Compound  Space group  System  Theory  Calculated minimum direct energy gap [eV]  measured
rhombohedral Bi2GeTe4  R-3m  2D sheet, thickness of 2 layers  HSE06 hybrid DFT  1.098  bulk Bi2GeTe4 (trigonal, R-3m): band gap 0.19 eV